{"compound": "RuAl", "space_group": "Pm-3m", "system": "in uniaxial strain normal to (111), lateral lattice held", "method": "RPBE", "true tensile stress (at 1.2% tensile strain) [GPa]": 4.01, "true tensile stress (at 3% tensile strain) [GPa]": 9.21, "true tensile stress (at 6% tensile strain) [GPa]": 16.0, "true tensile stress (at 9% tensile strain) [GPa]": 20.9, "true tensile stress (at 12% tensile strain) [GPa]": 24.3, "true tensile stress (at 15% tensile strain) [GPa]": 26.4}
{"compound": "aluminum nitride", "space_group": "#186", "system": "periodically ordered alloy containing 1 Ga_Al per 6 Al lattice sites, wurtzite, charge-neutral Al₅GaN₆ supercell, space group P31m, uniaxial tension along [0001], other stress components relaxed", "method": "RPBE", "true tensile stress (at 1% tensile strain) [GPa]": 3.22, "true tensile stress (at 2.5% tensile strain) [GPa]": 8.09, "true tensile stress (at 5% tensile strain) [GPa]": 16.0, "true tensile stress (at 7.5% tensile strain) [GPa]": 23.2, "true tensile stress (at 10% tensile strain) [GPa]": 29.1, "true tensile stress (at 12.5% tensile strain) [GPa]": 33.0}